Calculated properties

According to GGA-PBE, a (11-20) film of TaN (about 9 Å thick) has a work function Φ of 4.43 eV.